Simulation summary

crystal & theory & remark & E$_{HOMO}$ − E$_{VBM}$,bulk [eV] & energy of the lowest empty state relative to the bulk conduction-band edge [eV] \\
\hline
the Σ13 (320)[001] symmetric tilt grain boundary in diamond-cubic Si & DFT-PBEsol & from thin grains and few k-points, so it can be tenths of an eV off & 0.03 & 0.06 \\